When SnHgBr2F4 [I-4m2] is calculated with r²SCAN+rVV10, the ΔEf is -1.8 eV per atom.
We ran DFT-r2SCAN on USiB [P63/mmc] (no spin) and found that its ΔEf is -0.3 eV per atom.